Computed values

According to r²SCAN, monoclinic AgTa(PO4)2 (space group C2/m, No. 12) has a slope of Eg versus pressure of -202 meV/GPa, a calculated volume deformation potential of the band gap aV of 2.32 eV, a calculated volume deformation potential of the minimum direct band gap of 1.96 eV and a B of 11.5 GPa.